First-principles data

* tetragonal CoNi<sub>3</sub>Si<sub>8</sub> (P4/mmm, No. 123), partner: SrTiO3(001): r2SCAN+rVV10 work of adhesion W<sub>ad</sub> on SrTiO<sub>3</sub>(001) (r2SCAN+rVV10) 2.12 J/m^2
* tetragonal InZr<sub>2</sub>SbTe<sub>2</sub> (P-4m2, No. 115), partner: SrTiO3(001): r2SCAN+rVV10 work of adhesion W<sub>ad</sub> on SrTiO<sub>3</sub>(001) (r2SCAN+rVV10) 0.54 J/m^2, W<sub>ad</sub>/W<sub>coh</sub> with SrTiO<sub>3</sub>(001) (r²SCAN+rVV10) 0.48
* L12 Pt<sub>3</sub>In, partner: SrTiO3(001): r2SCAN+rVV10 work of adhesion W<sub>ad</sub> on SrTiO<sub>3</sub>(001) (r2SCAN+rVV10) 1.83 J/m^2
* orthorhombic TiRhAs (Pnma, No. 62), partner: SrTiO3(001): r2SCAN+rVV10 work of adhesion W<sub>ad</sub> on SrTiO<sub>3</sub>(001) (r2SCAN+rVV10) 2.02 J/m^2